Computed values

We ran r²SCAN on CaBi(AsO4)2 in I-4 and found that its ε′(633 nm) is 3.0 and its absorptive part ε2 of the complex permittivity for 633 nm light is 1.5. When Hf2NiCu3In2 in P3m1 is calculated with r²SCAN, the ε′(633 nm) is 11 and the absorptive part ε2 of the complex permittivity for 633 nm light is 20. When SrZn3In in I4mm, no. 107 is calculated with r²SCAN, the ε′(633 nm) is -8.5 and the absorptive part ε2 of the complex permittivity for 633 nm light is 20. We ran r²SCAN on ScZnIn2 in Cmcm and found that its ε′(633 nm) is -8.3 and its absorptive part ε2 of the complex permittivity for 633 nm light is 31. When Mg2Au2Zn in P4/mbm, no. 127 is calculated with r²SCAN, the ε′(633 nm) is -24 and the absorptive part ε2 of the complex permittivity for 633 nm light is 8.1. We ran r²SCAN on HfZrPt4Al2 in P-6m2 and found that its ε′(633 nm) is 7.5 and its absorptive part ε2 of the complex permittivity for 633 nm light is 12. When BaSrInSn in Amm2, no. 38 is calculated with r²SCAN, the ε′(633 nm) is 7.1 and the absorptive part ε2 of the complex permittivity for 633 nm light is 16. When ScNb3Sn2C2 in P3m1 is calculated with r²SCAN, the ε′(633 nm) is 2.1 and the absorptive part ε2 of the complex permittivity for 633 nm light is 19. We ran r²SCAN on YRhBC in P4/nmm, no. 129 and found that its ε′(633 nm) is -0.96 and its absorptive part ε2 of the complex permittivity for 633 nm light is 13. When W10Si3B3 in Fmm2, no. 42 is calculated with r²SCAN, the ε′(633 nm) is -15 and the absorptive part ε2 of the complex permittivity for 633 nm light is 22. When ScMgGe2 in P4/mmm is calculated with r²SCAN, the ε′(633 nm) is -11 and the absorptive part ε2 of the complex permittivity for 633 nm light is 17. We ran r2SCAN+rVV10 on Au3SnBi2 in Cmcm, no. 63 and found that its ε′(633 nm) is -13 and its absorptive part ε2 of the complex permittivity for 633 nm light is 18. When Zr2TiNi4P4 in Pm, no. 6 is calculated with r²SCAN, the ε′(633 nm) is 5.7 and the absorptive part ε2 of the complex permittivity for 633 nm light is 20. We ran r²SCAN on NiIr4CuGa2 in P4/mmm, no. 123 and found that its ε′(633 nm) is 1.9 and its absorptive part ε2 of the complex permittivity for 633 nm light is 22. When CaMg8Pd4 in I4/mmm, no. 139 is calculated with r²SCAN, the ε′(633 nm) is -13 and the absorptive part ε2 of the complex permittivity for 633 nm light is 11. When TaPd5Au2 in I4/mmm is calculated with r²SCAN, the ε′(633 nm) is -1.9 and the absorptive part ε2 of the complex permittivity for 633 nm light is 40. We ran r²SCAN on Ho4NiB14 in P4/mnc, no. 128 and found that its ε′(633 nm) is 0.23 and its absorptive part ε2 of the complex permittivity for 633 nm light is 13. We ran r²SCAN on Ni6Zn5Ga in P2/m, no. 10 and found that its ε′(633 nm) is -8.8 and its absorptive part ε2 of the complex permittivity for 633 nm light is 14. We ran r2SCAN+rVV10 on La6Ru2PdBr3 in C2/m, no. 12 and found that its ε′(633 nm) is 6.7 and its absorptive part ε2 of the complex permittivity for 633 nm light is 11. We ran r²SCAN on Lu2Ni12P7 in P-6, no. 174 and found that its ε′(633 nm) is -0.13 and its absorptive part ε2 of the complex permittivity for 633 nm light is 14. When Ba2Pt6ZnSn in C2/m, no. 12 is calculated with r²SCAN, the ε′(633 nm) is 4.5 and the absorptive part ε2 of the complex permittivity for 633 nm light is 21. We ran r²SCAN on Sc3RhGa5 in Amm2, no. 38 and found that its ε′(633 nm) is 6.1 and its absorptive part ε2 of the complex permittivity for 633 nm light is 23. When pentamagnesium digallide (Mg5Ga2) in C2/c, no. 15 is calculated with r²SCAN, the ε′(633 nm) is -18 and the absorptive part ε2 of the complex permittivity for 633 nm light is 37. When Li3Pt2As in I41/amd, no. 141 is calculated with r²SCAN, the ε′(633 nm) is -0.85 and the absorptive part ε2 of the complex permittivity for 633 nm light is 22.